rev-vdW-DF2 gives the dissociation of adsorbed SiH(CH3)3 into adsorbed Si(CH3)3 and H on (CH3)3CN-precovered Mo(110) (2.9 (CH3)3CN per nm²) (simulation cell of 1.75 nm² in the surface plane) (remark: this method missed its lab check on clean surfaces' barriers; the clean surface's value is doubtful; the saddle is mainly another motion than the bond's breaking; the clean surface's cell may differ in width) a change in transition-state energy from the clean surface, with both energies relative to the gas of 0.42 eV. PBEsol on HSE06 geometries gives nickel on the silicon site (Ni_Si) in 3C-SiC (F-43m) (3C, q = 0, S = 1, approx. Cs point group) a total spin-up minus spin-down population of the C atoms of 0.94 electrons, a total spin-up minus spin-down population of the Ni atoms of 0.82 electrons and a total spin-up minus spin-down population of the Si atoms of 0.23 electrons. r2SCAN meta-GGA gives a Ga atom (bonded to 4 O; 2.86 Å from the defect) at interstitial H (charge -1; as H on metal; nearest metals Ga at 1.7 Å, Ga at 1.9 Å, Ga at 2.8 Å, Ga at 2.9 Å and In at 3.3 Å) in In-Ga-Zn oxide (amorphous, 3:2:1 metal atomic ratio) (remark: not checked against measurements; a learned potential made the glass; usually not the lowest form at this charge; without the cell's charged background, about 0.2 eV higher per unit of positive charge; with the core hole its sign may differ) an initial-state Ga 1s core-level binding energy shift relative to the Ga average in the defect-free film of -0.04 eV and an initial-state Ga 1s core-level binding energy shift relative to the same atom in the defect-free structure of -0.10 eV. r2SCAN+rVV10 predicts that the ligand transfer O* + COF2 → O-COF* + F*, which hands F to a top Al atom (originally bonded to 3 O) on pristine α-Al2O3(0001) (lateral cell area of 1.37 nm²) has a ZPE correction to E_ads before reaction of 0.05 eV and a ZPE(product) − ZPE(separated reactants) of 0.04 eV. r2SCAN meta-GGA predicts that a Ga atom (bonded to 4 O; 3.78 Å from the defect) at interstitial H (charge +1; as a hydroxyl; nearest metals In at 2.7 Å, In at 2.8 Å, Zn at 2.8 Å, Zn at 2.8 Å and Ga at 3.1 Å) in In-Ga-Zn oxide (amorphous, 2:1:3 metal atomic ratio) (remark: not checked against measurements; a learned potential made the glass; includes a lasting rearrangement of the glass; without the cell's charged background, about 0.2 eV higher per unit of positive charge; with the core hole its sign may differ) has an initial-state Ga 1s core-level binding energy shift relative to the Ga average in the defect-free film of -0.31 eV and an initial-state Ga 1s core-level binding energy shift relative to the same atom in the defect-free structure of 0.02 eV. GGA-PBEsol predicts that zinc blende Al0.67Sc0.33N with As on 4.17% of the anion sites (stress-free, one quasi-random Al32Sc16N46As2 cell) (remark: not checked against measurements) has an energy above the wurtzite phase of 99.1 meV per formula unit. r2SCAN molecular dynamics predicts that one impact of a neutral 25 eV Cl atom on β-Si3N4(0001) (clean, reconstructed surface) (normal incidence, aimed 0.1 Å from the highest Si atom, along a line passing 0.10 Å from Si 0.6 Å below the top and 1.66 Å from N at the top, slab at 0 K, depths measured down from the host's highest atom, negative above it) (remark: one trajectory, not a mean) has a distance of the incident particle from the nearest target atom 63.7 fs into the simulation of 3.19 angstrom, a distance of the incident particle from the nearest target atom 96.8 fs into the simulation of 3.13 angstrom, a distance of the incident particle from the nearest target atom 173 fs into the simulation of 2.30 angstrom, a distance of the incident particle from the nearest target atom 200.7 fs into the simulation of 1.99 angstrom, a distance of the incident particle from the nearest target atom 225.7 fs into the simulation of 2.26 angstrom and a distance of the incident particle from the nearest target atom 295.9 fs into the simulation of 2.28 angstrom. r2SCAN on r2SCAN+rVV10 geometries predicts that an O atom (bonded to Mo; accepting 2 H bonds from O; one of 2 alike) of intact adsorbed MoO2Cl2 on OH-terminated AlN(0001) with H2O replacing OH on one in four of the top Al atoms (surface coverage 1.00 nm⁻²) (remark: the slab has an unscreened polarization field; the surface is metastable, as it has a lower form; less sure, as electrons probably drifted into a level that the hole pulls down) has an O Bader charge (core-hole state, incl. hole charge) of -0.60 e and a core-hole-induced increase in the adsorbate's Bader electron count (overestimates CT) of 0.23. rev-vdW-DF2//r2SCAN+rVV10 predicts that the etch step *RuO3 + *F → RuO3F(g) (the Ru is an adatom, and takes F from the terrace) on (10-10) surface of ruthenium carrying 1.1 F per nm² on the terrace (lateral cell area of 0.92 nm²) (remark: not checked against measurements; its electronic state is in doubt; r2SCAN+rVV10's magnetism here may be an artefact) has an activation barrier relative to the initial state of 0.29 eV and a reverse activation barrier relative to the adsorbed products of 0.18 eV. HSE06 on r2SCAN geometries gives an O atom (bonded to 3 Ga and 1 Zn at 1.92 to 2.22 Å) in non-crystalline Ga-Zn oxide of metal composition Ga:Zn = 1:1 (sample 5, generated by quenching, no defect introduced) (remark: such values missed their lab check; a learned potential made the glass) a ¹⁷O quadrupolar coupling constant C_Q of 3.81 MHz. optB88-vdW//rev-vdW-DF2 predicts that the Si2H6* + F* → SiH3SiH2* + HF* step on the (110) facet of tetragonal-phase MoSi2 with Mo/Si termination (remark: the same calculation in rev-vdW-DF2 missed its lab check; an adsorbate has partly split) has an ETS − EIS, with the reactants adsorbed separately as the initial state of 1.13 eV. ωB97M-V/SMD//B3LYP-D4 predicts that SiF3-N(CH3)2(aq) (prior to attack on the bond marked by the dash) has a Si-N WBO (bond to leaving group) of 0.86, a charge of the central Si in Knizia's intrinsic atomic orbital scheme of 2.07 e, a q_IAO(leaving N) of -0.74 e, an orbital energy of the HOMO of -9.391 eV and a lowest virtual orbital energy εL (possibly a diffuse state) of 0.840 eV. DD-PBE0 on HSE06 geometries gives an interstitial manganese atom (Mn_i) in zincblende SiGe (an ordered alloy, charge +1, spin 2, about C3v symmetry, nucleus: Mn with 4 Si at 2.40 to 2.52 Å and 6 Ge at 2.81 to 2.83 Å, part of the defect and with the most spin) a net spin within the atom's Voronoi cell of 3.515 electrons. r2SCAN with half a core hole gives the mean spectrum of 8 random O atoms in non-crystalline In-Ga oxide of metal composition In:Ga = 3:1 (quenched sample no. 7, free of defects, convolved with a 1 eV broadening function, energies calibrated on the observed peak of ZnO) (remark: such values missed their lab check; a learned potential made the glass) an E_onset (O K-edge, σ = 0.25 Mb) of 531.83 eV, a normalized first moment of the O K-edge XAS spectrum over 528–548 eV of 538.65 eV, an O K-edge XAS peak position (1st of 2 peaks) of 534.2 eV and an E_peak (O K-edge XAS, 2nd of 2 peaks) of 538.8 eV. r2SCAN+rVV10 predicts that an F atom (bonded to N; one of 3 alike) of intact adsorbed NF3 on surface-hydroxylated m-HfO2(001) (7.6 OH_br/nm²) (surface coverage 0.95 nm⁻²) (remark: at best metastable, as a reacted form is lower) has a F–N bond length of 1.37 angstrom and a height along the surface normal, measured from the adsorbate-free slab's topmost heavy atom of 2.1 angstrom. rev-vdW-DF2 gives SiH3CH3 on Si-terminated CoSi2(111) with 3.6 preadsorbed CO per nm² (simulation cell of 1.12 nm² in the surface plane) (remark: this method missed its lab check on clean surfaces) an E_ads (negative if bound) of -0.36 eV and a ΔΔE_ads vs. clean surface (positive = weaker binding) of -0.08 eV. r2SCAN+rVV10 gives the reaction GaCl3(g) → GaCl2* + Cl* (dissociative adsorption; GaCl2 goes to the As atom and Cl to the Ga atom) at the two atoms of one dimer (bare Ga and bare As) on clean GaAs(001)-c(4×4)α (the dimer is the middle one of its block, 1.28 nm² cell) (remark: not checked against measurements) an E_ads before reaction (negative = bound) of -1.41 eV and an overall reaction energy, from the separated reactants to the product of -1.09 eV. r2SCAN+rVV10 gives a surface Co atom (bonded to 9 Co, and to Cl of the adsorbate; level with the adsorbate-free surface's top heavy atom; one of 9 alike) beside the adsorbed product of the step MoCl3* → MoCl2* + Cl* (earlier: MoCl5 dissociates at its bond to Cl, then the fragment gives Cl to the face) on bare Co(0001) (coverage 1.19 per nm²) (remark: the product may have lower forms) a min. Co-Co bond distance of 2.40 angstrom, a max. Co-Co bond distance of 2.52 angstrom and a Co–Cl bond length to the adsorbate of 2.34 angstrom. RPBE//r2SCAN+rVV10 predicts that the reaction H2O(g) + Cl* → OH* + HCl(g) (exchange with a surface group; the molecule's H atom bonds to the surface group's Cl atom, and the rest of the molecule stays on the surface) at a surface Ga atom on GaN(0001) surface with spectator H adatoms away from the reaction site (H coverage of 3/4 monolayer, adjacent Ga-H group, surface supercell of 1.05 nm²) (remark: not checked against measurements) has an E_ads before reaction (negative = bound) of -0.89 eV and an energy of reaction between isolated reactants and isolated products of 0.78 eV. r2SCAN meta-GGA predicts that a Zn atom (bonded to 5 O at 2.01 to 2.18 Å) in amorphous Ga-Zn oxide (Ga:Zn = 1:5) (defect-free, quenched sample 4) (remark: such values missed their lab check; a learned potential made the glass) has a ⁶⁷Zn C_Q of 14.5 MHz and a quadrupolar asymmetry of 0.61. LAK on r2SCAN geometries predicts that a Ga atom (bonded to 4 O; 3.13 Å from the defect) at interstitial H (charge -1; as H on metal; nearest metals In at 1.9 Å, In at 2.1 Å, Zn at 2.7 Å, Zn at 2.9 Å and In at 3.1 Å) in In-Ga-Zn oxide (amorphous, 5:1:6 metal atomic ratio) (remark: such values missed their lab check; a learned potential made the glass; usually not the lowest form at this charge; the sign means little, as η is near 1) has a quadrupole interaction constant C_Q of the ⁷¹Ga nucleus of 11.0 MHz. r2SCAN+rVV10 gives the reaction 1/2 Br2(g) → Br(surface) on Nb(110) surface carrying 3.3 adsorbed bromine atoms per nm², with no termination before adsorption (lateral cell area of 0.92 nm²) (remark: this method missed its lab check) an avg. reaction energy, zero to current coverage of -3.57 eV and a mean energy change of the reaction on going from 1.1 nm⁻² to this coverage of -3.59 eV. binary-encounter-Bethe (BEB) theory on G0W0 levels//ωB97X-D3(BJ) gives gaseous Mo(CO)2(CNMe) (name: dicarbonyl(methyl isocyanide)molybdenum) (remark: not checked against measurements) a peak electron-impact TICS of 21.4 Å² and an E(σ_max) for electron-impact ionization of 74 eV. r2SCAN+rVV10 predicts that (111)-oriented polar orthorhombic Hf0.5Zr0.5O2 (space group Pca2_1) between short-circuited (0001)-oriented ruthenium electrodes (6 cation planes thick, ordered alloy, hcp Ru strained to fit the film, abrupt single-domain model, polarization counted from cubic fluorite, with Zr in place of all the outermost cations at its top interface, polarized away from the top interface, planes counted from the interface that the polarization points away from) (remark: not checked against measurements) has a layer-averaged cation Bader charge (cation layer 1) of 2.58 e, a layer-averaged cation Bader charge (cation layer 2) of 2.67 e, a layer-averaged cation Bader charge (cation layer 3) of 2.67 e, a layer-averaged cation Bader charge (cation layer 4) of 2.67 e, a layer-averaged cation Bader charge (cation layer 5) of 2.67 e and a layer-averaged cation Bader charge (cation layer 6) of 2.52 e. PBEsol (partly with r2SCAN force constants) + T-matrix predicts that chlorine on the oxygen site (Cl_O) in B1 MgO (q = +1) (remark: not checked against measurements; the defect's scattering is probably a little low; a charged defect's resonance can depend on the cell's size) has a lowest phonon scattering resonance frequency (sharp or broad) from phase-shift analysis of 6.9 THz. r2SCAN ΔSCF predicts that the metal atom (of those within 4 Å) whose 1s level changes most at interstitial H (charge +1) in In2O3 (amorphous) (remark: not checked against measurements; a learned potential made the glass; some sites aren't minima in HSE06; some sites include a lasting rearrangement of the glass) has an In 3d ΔBE spread (1σ over the 29 selected sites that are In) of 0.24 eV. HSE06 on r2SCAN geometries predicts that a Ga atom (bonded to 4 O; 3.22 Å from the defect) at two interstitial H from a split H2 (charge 0; as one H on metal and a hydroxyl; the metals nearest to either H are Zn at 1.6 Å, Zn at 2.5 Å, In at 2.6 Å, In at 2.6 Å and In at 2.8 Å) in In-Ga-Zn oxide (amorphous, 1:1:2 metal atomic ratio) (remark: such values missed their lab check; a learned potential made the glass) has a quadrupole interaction constant C_Q of the ⁷¹Ga nucleus of 26.1 MHz. r2SCAN on r2SCAN+rVV10 geometries gives the adsorbed product of the step WCl5 → WCl4* + Cl* on bare Al(111) surface (surface coverage 0.91 nm⁻²) (remark: the product may have lower forms) a work function of the adsorbate-covered surface of 5.07 eV. r2SCAN+rVV10 gives a freestanding anatase (I41/amd) TiO2 (101) slab with 6 cation layers (bare 2×1 supercell of 39 Å² with 1 Ge substituting for Ti, dopants at mid-film) (remark: not checked against measurements) a solution energy (taking up rutile GeO2 and giving off rutile TiO2) of 0.375 eV per Ge and an absolute change on doping in the vacuum-level difference between the two faces of 0.02 eV. harmonic transition-state theory on rev-vdW-DF2 predicts that the reaction Al(N(CH3)2)2(EtCp)* → Al(N(CH3)2)2* + (EtCp)* on Al-terminated NiAl(100) (remark: this method missed its lab check on barriers; the barrier may be far too high, as the path may not begin at the reactant's lowest pose; an earlier saddle may be higher; no saddle was found on the path) has a log₁₀(k_−1/s⁻¹), reverse step, per site with θ = 1 for each reacting adsorbate, T = 300 °C of 5.3 and a log10 of the reactive uptake coefficient per gas-surface collision at T = 300 °C of 0.0. rev-vdW-DF2 on r2SCAN+rVV10 geometries predicts that the reaction Si-O + H2 → Si-H + H-O of one molecule with one Si-O bond in densified a-SiO2 (for one 1.65 Å Si–O bond selected for low product energy, attacked Si coordinated by 4 O, leaving O by 2 Si, Si–O–Si angle 124°) (remark: the same calculation in r2SCAN+rVV10 missed its lab check on reaction energies; the glass is a bond-switching model) has a ΔEr with respect to the isolated gas molecule and the empty glass host (exothermic if < 0) of 0.28 eV. ωB97M-V/SMD//B3LYP-D4 predicts that aqueous-phase scission of the Si-N linkage of the cluster Si(NHSiH3)(NH2)2-NHSiH3 (model for Si3N4) by HO2⁻, keeping the anion's O-O bond unbroken (explicit solvation by 3 further H2O, 1 mol dm⁻³ etchant, by an associative mechanism) (remark: this method missed its lab check; ωB97M-V's Si-N barriers are far below those from measured etch rates) has a gas-phase electronic energy component of the Gibbs free energy of activation at 25 °C of -69.3 kJ/mol, a solvation contribution to the Gibbs free energy of activation (implicit solvent, 25 °C) of 59.9 kJ/mol, a vibrational zero-point term in the activation Gibbs energy at T = 25 °C of 7.4 kJ/mol, a thermal enthalpy contribution to the Gibbs free energy of activation at 25 °C of -4.6 kJ/mol and a −TΔS contribution to ΔG‡ at 25 °C of 63.6 kJ/mol.